Simulation summary

Calculations on the reaction O-[C8H11O2Si]* + MoO2Cl2 → O-MoOCl2(O[C8H11O2Si])* at a full inhibitor layer of trimethoxy(phenyl)silane (bound by SiPh(OMe)3 + H* → SiC8H11O2* + CH4O; 2.1 per nm²) on amorphous SiO2 surface with an OH density of 4.1 nm⁻² (supercell area of 1.45 nm²) with r²SCAN+rVV10 (remark: one patch of a glass that a learned potential made; the slab has a lower form) yield a shorter reacting Si–O bond distance at the saddle point of 1.80 Å, a reacting Si-O distance at the transition state (longer of two) of 2.11 Å and a TS bond length of the reacting Mo–O pair of 2.10 Å.
With r²SCAN+rVV10, we obtain for the reaction O-[C3H9Si]* + MoO2Cl2 → O-MoOCl2(O[C3H9Si])* at a full inhibitor layer of (dimethylamino)trimethylsilane (bound by SiMe3(NMe2) + H* → SiC3H9* + C2H7N; 2.5 per nm²), less one molecule per cell, on amorphous HfO2 surface with an OH density of 6.7 nm⁻² (supercell area of 1.19 nm²) (remark: one patch of a glass that a learned potential made) a shorter reacting Si–O bond distance at the saddle point of 1.90 Å, a reacting Si-O distance at the transition state (longer of two) of 2.10 Å and a TS bond length of the reacting Mo–O pair of 1.90 Å.